clean Si(001)-2×1, band of the symmetric Si-Cl stretch of Cl bonded to Si (mixed with the skeletal bend at SiH bonded to C and two Cl; one mode per cell) at the reacting site after the step SiH2Cl2(g) → SiHCl2* + H* (at the two atoms of one dimer (bare Si and bare C)), 2.4 nm² cell / DFT (PBEsol) (remark: the product may have lower forms) / mean internuclear distance r of the bonds taking part in the stretch 2.059 Å
(101) surface of α-cristobalite SiO2 with 4.9 Q³ silanols/nm², band of the antisymmetric N-C stretch of CH3 bonded to N (mixed with the rock of CH3 bonded to C; rock of CH3 bonded to N; one mode per cell) at the reacting site after the step O-H* + Mo(NtBu)2(NMe2)2 → O-Mo(NtBu)2(NMe2)* + HNMe2, 1.6 nm² cell / rev-vdW-DF2 (remark: the product may have lower forms) / mean internuclear distance r of the bonds taking part in the stretch 1.458 Å
β-Si3N4(0001) with 6.0 NH2 and 6.0 NH per nm², band of the Mo-N stretch of N bonded to Mo and Si (mixed with the twist of NH2 bonded to two Si; Si-N stretch of N bonded to Mo and Si; one mode per cell) at the reacting site before the step N-MoF5* + NH3 → N-MoF4(NH2)* + HF (earlier: MoF6 binds at N-H and loses F as HF; one surface proton had also moved), 1.5 nm² cell / rev-vdW-DF2 / mean internuclear distance r of the bonds taking part in the stretch 1.783 Å
hydroxyl-terminated α-Al2O3(0001) (15.3 μ-OH/nm²), band of the Mo-O stretch of O bonded to Al and Mo (mixed with the bend of OH bonded to two Al; one mode per cell) at the reacting site after the step O-H* + MoCl5 → O-MoCl4* + HCl, 1.4 nm² cell / rev-vdW-DF2 (remark: the product may have lower forms) / mean internuclear distance r of the bonds taking part in the stretch 1.720 Å
hydroxylated (-111)-oriented monoclinic HfO2 surface with 2.3 × 10¹⁴ terminal and 2.3 × 10¹⁴ bridging OH per cm², band of the Hf-Cl stretch of Cl bonded to Hf (one mode per cell) at the reacting site after the step O-H* + O-HfCl3* → (O)2HfCl2* + HCl (earlier: HfCl4 binds at O-H and loses Cl as HCl), 1.3 nm² cell / DFT (PBEsol) (remark: the product may have lower forms) / mean internuclear distance r of the bonds taking part in the stretch 2.343 Å
otherwise H-covered Ge(001)-2×1, with its top layer of Si, band of the Si-H stretch of SiH2 bonded to two Ge (the lower in wavenumber of 2 such; one mode per cell) at the reacting site before the step Cl* + H* → HCl(g) (with both atoms from the first of two neighbouring top atoms that aren't dimerised (SiH-Cl and SiH-H); each site atom also has an outer H), 2.6 nm² cell / r2SCAN+rVV10 / mean internuclear distance r of the bonds taking part in the stretch 1.493 Å / bond-parallel Cartesian force constant k_∥ between the two bonded atoms 15.9 eV/Å²
Ru(0001) with no preadsorbed species, band of the symmetric Ru-O stretch of O bonded to C and three Ru (mixed with the skeletal bend at Ru bonded to O and 9 Ru; motion of the slab's own bonds; one mode per cell) at the reacting site before the step OMe* + H* → MeOH (earlier: MeOH dissociates at a bond to H), 1.0 nm² cell / rev-vdW-DF2 / mean internuclear distance r of the bonds taking part in the stretch 2.147 Å